formula, symmetry, case, functional, remark, result, measured
Sn3SSe5, Cm, -, PET-OMAD-S+D3(BJ) (machine-learned potential), -, ΔEf -0.40 eV per atom, -
TiWNi2, P4/mmm, "(110) face, 7.5 Å film", r²SCAN+rVV10, -, net magnetization 0.19 μ_B/atom, -
Nb4ZnAg2Al6Si3, Pmm2, -, PET-OMat-S (machine-learned potential), -, ΔEf -0.27 eV per atom, -
TlTiPSe5, C2/m, -, GGA-PBE, doubtful, hole effective mass (harmonic mean over directions) 1.155 m₀, -
spinel Sc2ZnO4, -, -, GGA-PBEsol, -, hole effective mass (harmonic mean over directions) 0.922 m₀; GH 75.98 GPa; Hill-averaged Young's modulus 197.1 GPa; elastic stiffness c11 240.2 GPa; elastic stiffness c12 122.6 GPa; elastic stiffness c44 90.16 GPa, -
WMoN2, P63/mmc, -, GGA-PBE, -, volume per atom 10.2 Å3/atom, -
CsCrAsPTe7, P1, -, GGA-PBE, doubtful: the gap is so narrow that the bands may be inverted, hole effective mass (harmonic mean over directions) 0.690 m₀, -
NaCl-type ScS, -, "neutral Sc vacancy, 32-atom cell, S-rich", GGA-PBE, -, E_form -2.88 eV, -
chalcopyrite AgInS2, -, "(110) face, 8.2 Å film", GGA-PBEsol, -, IP 5.83 eV, -
HfTe2, P-3m1, "nanosheet, 2 layers", DFT-LDA, -, electron work function 5.04 eV, -
L12 Fe3Pt, Pm-3m, "(111) face, 8.6 Å film", GGA-PBE, -, average nearest-neighbor distance ⟨dNN⟩ 2.612 Å; extent of the slab's atomic coordinates along the surface normal 6.459 Å; minimum distance between any two atoms 2.584 Å, -
TaVC2, P4/mmm, "(110) face, 10.8 Å film", PW91, -, average DOS within approximately ±0.2 eV of the Fermi level 0.532 states/eV per atom, -
TaMoCuAl5, P4/mmm, "Sn substituting for Al (next to 6 Al, 2 Cu, 2 Mo and 2 Ta), 1 in 20", GGA-PBEsol, -, substitution energy 0.41 eV, -
wurtzite ZnS, P63mc, "Fe substituting for Zn, 12.5% Fe", HSE, -, calculated HOMO-LUMO energy gap ΔEHL 2.953 eV; cell spin magnetic moment 4 Bohr magnetons; maximum site-projected spin moment 3.534 Bohr magnetons, -
Mg2TiGeO6, R3, "neutral Ge antisite on the Mg site (site 2 of 2), 40-atom cell, from the pure elements", r²SCAN, -, E_form 5.57 eV, -
Cd5S3Se2, R-3m, -, MACE-MPA-0 (machine-learned potential), -, ΔEf -0.49 eV per atom, -
NaNbO3, R3c, -, rSCAN, -, calculated Eg 3.09 eV, "NaNbO3 (orthorhombic perovskite, Pbcm): band gap = 3.45 eV"
RuCo, P3m1, "Fe substituting for Co (site 1 of 4), 6.25% Fe", GGA-PBEsol, -, average DOS within approximately ±0.4 eV of the Fermi level 1.149 states/eV per atom; spin polarisation of the electronic states near the Fermi level -2.13 %; cell spin magnetic moment 17.52 Bohr magnetons; maximum site-projected spin moment 1.815 Bohr magnetons, -
MgAl2S4, R-3m, "nanosheet, 1 layer", r²SCAN+D4, -, E_vac − E_CBM 3.00 eV, -
GaAl4Sb5, R3m, "(11-20) face, 8.7 Å film", BLYP+D3, -, E_vac − E_CBM 3.46 eV, -
ZrTa2C3, P-3m1, "neutral interstitial H atom, 36-atom cell", r²SCAN, -, maximum host-atom displacement 0.108 Å, -
TaVRu2, P4/mmm, "(110) face, 4.1 Å film", GGA-PBEsol, -, surface energy per unit area 2.83 J/m2, -
Hf2Ag, I4/mmm, -, r²SCAN, doubtful: it includes the strain energy of another functional's geometry, ΔEf -0.11 eV per atom, -
Cu4SnP10, R3m, "Ge substituting for P (site 1 of 4), 1 in 20", MACE-MPA-0 (machine-learned potential), -, substitution energy 0.47 eV, -